Computed values

PBEsol gives the band of the bend of SiH bonded to two Ge and Si (2 modes per cell) at the reacting site after the step SiH4(g) → SiH3* + H* (at the two atoms of one dimer (bare Si and bare Si)) on clean Si0.5Ge0.5(001)-2×1 (2.5 nm² cell) (remark: not checked against measurements; the product may have lower forms) an IIR per cell (E ⊥ surface) of 0.2 km/mol.

PBEsol at r2SCAN's lattice predicts that an O interstitial next to an Al atom occupying a Ga lattice site in monoclinic InGaZnO4 (indium gallium zinc oxide) (P2/m) (Ga and Zn ordered in rows, charge +2, C1 symmetry) has an average O–O bond length over 2 bonds to the defect O of 1.459 Å and a ⟨d(Al–O)⟩ over 3 O neighbors of the defect Al of 1.798 Å.